Calculated properties

## Ni2GeSi (space group Pmn21), +1% biaxial strain in the (010) plane
DFT (PBE) results
volume: 13.1 Å³ per atom